Calculated properties

Q: What does RPBE + harmonic transition-state theory on rescaled r²SCAN geometries and vibrations give for B migration by the interstitial mechanism in TiAl3 (I4/mmm) (in the fastest direction, within the (001) plane) (remark: not checked against measurements)?
A: The base-10 logarithm of the diffusivity D (m²/s) at 100 °C is -23.4, the base-10 logarithm of the diffusivity D (m²/s) at 400 °C is -15.7, the base-10 logarithm of the diffusivity D (m²/s) at 800 °C is -12.2, the diffusion activation energy Q (from the slope of the Arrhenius plot at 400 °C) is 1.27 eV and the base-10 logarithm of the Arrhenius prefactor for diffusion in m²/s at 400 °C is -6.2.

Task: estimate the RPBE + harmonic transition-state theory on rescaled r²SCAN geometries and vibrations result for B migration by the interstitial mechanism in OsAl (Pm-3m) (remark: not checked against measurements).
Answer: base-10 logarithm of the diffusivity D (m²/s) at 100 °C -28.1, base-10 logarithm of the diffusivity D (m²/s) at 400 °C -18.0, base-10 logarithm of the diffusivity D (m²/s) at 800 °C -13.3, diffusion activation energy Q (from the slope of the Arrhenius plot at 400 °C) 1.68 eV and base-10 logarithm of the Arrhenius prefactor for diffusion in m²/s at 400 °C -5.4

Task: estimate the r²SCAN+rVV10 + harmonic transition-state theory on rescaled r²SCAN geometries and vibrations result for H migration by the interstitial mechanism in Os (P63/mmc) (no tunneling, in the slowest direction, within the (001) plane) (remark: the same calculation in r2SCAN missed its lab check on activation energies).
Answer: base-10 logarithm of the diffusivity D (m²/s) at 100 °C -17.3, base-10 logarithm of the diffusivity D (m²/s) at 400 °C -12.3, base-10 logarithm of the diffusivity D (m²/s) at 800 °C -10.0, diffusion activation energy Q (from the slope of the Arrhenius plot at 400 °C) 0.83 eV and base-10 logarithm of the Arrhenius prefactor for diffusion in m²/s at 400 °C -6.1

Task: estimate the PBEsol + harmonic transition-state theory on rescaled r²SCAN geometries and vibrations result for diffusion of interstitial B in rhodium silicide RhSi (Pnma) (direction of minimum diffusion coefficient: [010]) (remark: not checked against measurements).
Answer: base-10 logarithm of the diffusivity D (m²/s) at 100 °C -28.0, base-10 logarithm of the diffusivity D (m²/s) at 400 °C -18.3, base-10 logarithm of the diffusivity D (m²/s) at 800 °C -13.9, diffusion activation energy Q (from the slope of the Arrhenius plot at 400 °C) 1.61 eV and base-10 logarithm of the Arrhenius prefactor for diffusion in m²/s at 400 °C -6.3

Q: What does PBEsol + harmonic transition-state theory on rescaled r²SCAN geometries and vibrations give for diffusion of interstitial O in V (Im-3m) (remark: the same calculation in r2SCAN missed its lab check on diffusivities; run without spin, though r2SCAN would give the crystal moments)?
A: The base-10 logarithm of the diffusivity D (m²/s) at 100 °C is -24.2, the base-10 logarithm of the diffusivity D (m²/s) at 400 °C is -16.4, the base-10 logarithm of the diffusivity D (m²/s) at 800 °C is -12.8, the diffusion activation energy Q (from the slope of the Arrhenius plot at 400 °C) is 1.30 eV and the base-10 logarithm of the Arrhenius prefactor for diffusion in m²/s at 400 °C is -6.7.

Task: estimate the r²SCAN+rVV10 + harmonic transition-state theory on rescaled r²SCAN geometries and vibrations result for diffusion of interstitial H in titanium aluminum nitride TiAlN2 (I41/amd) (∥ [001], direction of lowest diffusivity, no quantum tunneling) (remark: not checked against measurements; most of the impurity would be trapped at vacancies, so a measured diffusivity would be lower).
Answer: base-10 logarithm of the diffusivity D (m²/s) at 100 °C -11.6, base-10 logarithm of the diffusivity D (m²/s) at 400 °C -9.1, base-10 logarithm of the diffusivity D (m²/s) at 800 °C -8.1, diffusion activation energy Q (from the slope of the Arrhenius plot at 400 °C) 0.40 eV and base-10 logarithm of the Arrhenius prefactor for diffusion in m²/s at 400 °C -6.2

Q: What does RPBE + harmonic transition-state theory on rescaled r²SCAN geometries and vibrations give for diffusion of interstitial O in titanium silicide TiSi2 (Fddd) (shortest axis a, longest axis c, along the direction of highest diffusivity, [100]) (remark: not checked against measurements; reaching this path from the most stable site may cost more)?
A: The base-10 logarithm of the diffusivity D (m²/s) at 100 °C is -12.4, the base-10 logarithm of the diffusivity D (m²/s) at 400 °C is -9.8, the base-10 logarithm of the diffusivity D (m²/s) at 800 °C is -8.6, the diffusion activation energy Q (from the slope of the Arrhenius plot at 400 °C) is 0.43 eV and the base-10 logarithm of the Arrhenius prefactor for diffusion in m²/s at 400 °C is -6.5.

Q: What does r²SCAN+rVV10 + harmonic transition-state theory on rescaled r²SCAN geometries and vibrations give for diffusion of interstitial B in Cu-Al compound CuAl2 (I4/mcm) (slowest axis, ∥ (001) plane) (remark: not checked against measurements)?
A: The base-10 logarithm of the diffusivity D (m²/s) at 100 °C is -30.3, the base-10 logarithm of the diffusivity D (m²/s) at 400 °C is -19.6, the base-10 logarithm of the diffusivity D (m²/s) at 800 °C is -14.7, the diffusion activation energy Q (from the slope of the Arrhenius plot at 400 °C) is 1.77 eV and the base-10 logarithm of the Arrhenius prefactor for diffusion in m²/s at 400 °C is -6.4.

Q: What does PBEsol + harmonic transition-state theory on rescaled r²SCAN geometries and vibrations give for diffusion of interstitial Cl in Sc-Al compound ScAl (Pm-3m) (remark: not checked against measurements; most of the impurity would be trapped at vacancies, so a measured diffusivity would be lower)?
A: The base-10 logarithm of the diffusivity D (m²/s) at 100 °C is -24.2, the base-10 logarithm of the diffusivity D (m²/s) at 400 °C is -16.2, the base-10 logarithm of the diffusivity D (m²/s) at 800 °C is -12.5, the diffusion activation energy Q (from the slope of the Arrhenius plot at 400 °C) is 1.34 eV and the base-10 logarithm of the Arrhenius prefactor for diffusion in m²/s at 400 °C is -6.2.

Task: estimate the PBEsol + harmonic transition-state theory on rescaled r²SCAN geometries and vibrations result for an excess hydrogen atom in a-Ru50Ta50 (averaged over structural models, excluding tunneling) (remark: the same calculation in r2SCAN missed its lab check on diffusion barriers; for H in metallic glasses such barriers are mostly above the measured ones; a learned potential made the glass; may be off by several orders of magnitude).
Answer: lg(D/(m²·s⁻¹)) at 25 °C -16.0, lg(D/(m²·s⁻¹)) at 100 °C -14.1 and lg(D/(m²·s⁻¹)) at 400 °C -10.6

Task: estimate the r²SCAN+rVV10 + harmonic transition-state theory on rescaled r²SCAN geometries and vibrations result for diffusion of interstitial P in Ir-Al compound IrAl (Pm-3m) (remark: not checked against measurements; the real crystal is probably full of vacancies, unlike this ideal one; the small cell strains the interstitial, raising its energy; the small cell strains the saddle, raising its energy; most of the impurity would be trapped at vacancies, so a measured diffusivity would be lower).
Answer: base-10 logarithm of the diffusivity D (m²/s) at 100 °C -15.4, base-10 logarithm of the diffusivity D (m²/s) at 400 °C -11.6, base-10 logarithm of the diffusivity D (m²/s) at 800 °C -9.8, diffusion activation energy Q (from the slope of the Arrhenius plot at 400 °C) 0.63 eV and base-10 logarithm of the Arrhenius prefactor for diffusion in m²/s at 400 °C -6.9

Task: estimate the r²SCAN + harmonic transition-state theory result for diffusion of interstitial O in W (Pm-3n) (remark: this method missed its lab check on diffusivities).
Answer: base-10 logarithm of the diffusivity D (m²/s) at 100 °C -22.5, base-10 logarithm of the diffusivity D (m²/s) at 400 °C -15.3, base-10 logarithm of the diffusivity D (m²/s) at 800 °C -12.0, diffusion activation energy Q (from the slope of the Arrhenius plot at 400 °C) 1.19 eV and base-10 logarithm of the Arrhenius prefactor for diffusion in m²/s at 400 °C -6.4

Task: estimate the PBEsol + harmonic transition-state theory on rescaled RPBE geometries and vibrations result for diffusion of interstitial C in Co (Fm-3m) (ferromagnetic phase) (remark: the same calculation in RPBE missed its lab check on diffusivities).
Answer: base-10 logarithm of the diffusivity D (m²/s) at 100 °C -32.5, base-10 logarithm of the diffusivity D (m²/s) at 400 °C -20.5, base-10 logarithm of the diffusivity D (m²/s) at 800 °C -14.9, diffusion activation energy Q (from the slope of the Arrhenius plot at 400 °C) 2.00 eV and base-10 logarithm of the Arrhenius prefactor for diffusion in m²/s at 400 °C -5.5

Task: estimate the PBEsol + harmonic transition-state theory on rescaled r²SCAN geometries and vibrations result for diffusion of interstitial I in titanium nitride TiN (Fm-3m) (at the energy minimum I displaces one N atom and sits on its lattice site) (remark: not checked against measurements; the small cell strains the interstitial, raising its energy; the small cell strains the saddle, raising its energy; a lower path may have been missed; most of the impurity would be trapped at vacancies, so a measured diffusivity would be lower).
Answer: base-10 logarithm of the diffusivity D (m²/s) at 100 °C -60.7, base-10 logarithm of the diffusivity D (m²/s) at 400 °C -36.7, base-10 logarithm of the diffusivity D (m²/s) at 800 °C -25.6, diffusion activation energy Q (from the slope of the Arrhenius plot at 400 °C) 3.99 eV and base-10 logarithm of the Arrhenius prefactor for diffusion in m²/s at 400 °C -6.8

Task: estimate the PBEsol + harmonic transition-state theory on rescaled r²SCAN geometries and vibrations result for O migration by the interstitial mechanism in TaN (P-62m) (on the way O takes a site of N and pushes that atom out, in the fastest direction, along [001]) (remark: not checked against measurements; a lower path may have been missed).
Answer: base-10 logarithm of the diffusivity D (m²/s) at 100 °C -69.5, base-10 logarithm of the diffusivity D (m²/s) at 400 °C -40.9, base-10 logarithm of the diffusivity D (m²/s) at 800 °C -27.6, diffusion activation energy Q (from the slope of the Arrhenius plot at 400 °C) 4.77 eV and base-10 logarithm of the Arrhenius prefactor for diffusion in m²/s at 400 °C -5.2

Q: What does r²SCAN+rVV10 + harmonic transition-state theory on rescaled r²SCAN geometries and vibrations give for N migration by the interstitial mechanism in Nb (Im-3m) (remark: the same calculation in r2SCAN missed its lab check on diffusivities)?
A: The base-10 logarithm of the diffusivity D (m²/s) at 100 °C is -26.6, the base-10 logarithm of the diffusivity D (m²/s) at 400 °C is -17.7, the base-10 logarithm of the diffusivity D (m²/s) at 800 °C is -13.6, the diffusion activation energy Q (from the slope of the Arrhenius plot at 400 °C) is 1.48 eV and the base-10 logarithm of the Arrhenius prefactor for diffusion in m²/s at 400 °C is -6.6.

Task: estimate the r²SCAN + harmonic transition-state theory result for an excess fluorine atom in a-MoN (averaged over structural models, excluding tunneling) (remark: not checked against measurements; a most stable site has a host atom moved to another place, and a lower one may have been missed; for H in metallic glasses such barriers are mostly above the measured ones; a learned potential made the glass; may be off by several orders of magnitude).
Answer: lg(D/(m²·s⁻¹)) at 25 °C -51.4, lg(D/(m²·s⁻¹)) at 100 °C -42.5 and lg(D/(m²·s⁻¹)) at 400 °C -26.6

Q: What does PBEsol + harmonic transition-state theory on rescaled r²SCAN geometries and vibrations give for diffusion of interstitial H in molybdenum carbide MoC (P-6m2) (∥ [001] (fastest axis), w/o tunneling) (remark: not checked against measurements; the barrier along one axis is at rougher settings; one hop wasn't confirmed by a DFT saddle, so a barrier may be higher)?
A: The base-10 logarithm of the diffusivity D (m²/s) at 100 °C is -9.1, the base-10 logarithm of the diffusivity D (m²/s) at 400 °C is -7.6, the base-10 logarithm of the diffusivity D (m²/s) at 800 °C is -6.9, the diffusion activation energy Q (from the slope of the Arrhenius plot at 400 °C) is 0.26 eV and the base-10 logarithm of the Arrhenius prefactor for diffusion in m²/s at 400 °C is -5.7.

Task: estimate the PBEsol + harmonic transition-state theory on rescaled r²SCAN geometries and vibrations result for diffusion of interstitial O in Pd (Fm-3m) (remark: the same calculation in r2SCAN missed its lab check on diffusivities; run without spin, though r2SCAN would give the crystal moments).
Answer: base-10 logarithm of the diffusivity D (m²/s) at 100 °C -17.4, base-10 logarithm of the diffusivity D (m²/s) at 400 °C -12.5, base-10 logarithm of the diffusivity D (m²/s) at 800 °C -10.2, diffusion activation energy Q (from the slope of the Arrhenius plot at 400 °C) 0.83 eV and base-10 logarithm of the Arrhenius prefactor for diffusion in m²/s at 400 °C -6.3

Q: What does r²SCAN + harmonic transition-state theory give for H migration by the interstitial mechanism in TiSi (Pnma) (no tunneling, in the fastest direction, along [010]) (remark: not checked against measurements)?
A: The base-10 logarithm of the diffusivity D (m²/s) at 100 °C is -15.2, the base-10 logarithm of the diffusivity D (m²/s) at 400 °C is -11.1, the base-10 logarithm of the diffusivity D (m²/s) at 800 °C is -9.2, the diffusion activation energy Q (from the slope of the Arrhenius plot at 400 °C) is 0.69 eV and the base-10 logarithm of the Arrhenius prefactor for diffusion in m²/s at 400 °C is -5.9.

Task: estimate the PBEsol + harmonic transition-state theory on rescaled r²SCAN geometries and vibrations result for F migration by the interstitial mechanism in NiSi (Pnma) (on the way F takes a site of Si and pushes that atom out, in the fastest direction, along [010]) (remark: not checked against measurements; most of the impurity would be trapped at vacancies, so a measured diffusivity would be lower).
Answer: base-10 logarithm of the diffusivity D (m²/s) at 100 °C -13.1, base-10 logarithm of the diffusivity D (m²/s) at 400 °C -10.2, base-10 logarithm of the diffusivity D (m²/s) at 800 °C -8.9, diffusion activation energy Q (from the slope of the Arrhenius plot at 400 °C) 0.48 eV and base-10 logarithm of the Arrhenius prefactor for diffusion in m²/s at 400 °C -6.7

Q: What does r²SCAN + harmonic transition-state theory give for diffusion of interstitial P in Ni-Al compound NiAl (Pm-3m) (remark: not checked against measurements; most of the impurity would be trapped at vacancies, so a measured diffusivity would be lower)?
A: The base-10 logarithm of the diffusivity D (m²/s) at 100 °C is -9.5, the base-10 logarithm of the diffusivity D (m²/s) at 400 °C is -8.6, the base-10 logarithm of the diffusivity D (m²/s) at 800 °C is -8.2, the diffusion activation energy Q (from the slope of the Arrhenius plot at 400 °C) is 0.15 eV and the base-10 logarithm of the Arrhenius prefactor for diffusion in m²/s at 400 °C is -7.5.

Q: What does r²SCAN + harmonic transition-state theory give for diffusion of interstitial H in Nb-Al compound NbAl3 (I4/mmm) (∥ [001], direction of lowest diffusivity, no quantum tunneling) (remark: not checked against measurements)?
A: The base-10 logarithm of the diffusivity D (m²/s) at 100 °C is -19.0, the base-10 logarithm of the diffusivity D (m²/s) at 400 °C is -12.8, the base-10 logarithm of the diffusivity D (m²/s) at 800 °C is -9.9, the diffusion activation energy Q (from the slope of the Arrhenius plot at 400 °C) is 1.04 eV and the base-10 logarithm of the Arrhenius prefactor for diffusion in m²/s at 400 °C is -5.0.

Task: estimate the r²SCAN + harmonic transition-state theory result for an extra H atom in amorphous WSi2 (mean over cells, no tunneling) (remark: not checked against measurements; a cell of the glass isn't fully settled; the chain of hops may not join up in DFT; for H in metallic glasses such barriers are mostly above the measured ones; a learned potential made the glass; may be off by several orders of magnitude).
Answer: lg(D/(m²·s⁻¹)) at 25 °C -24.4, lg(D/(m²·s⁻¹)) at 100 °C -20.8 and lg(D/(m²·s⁻¹)) at 400 °C -14.4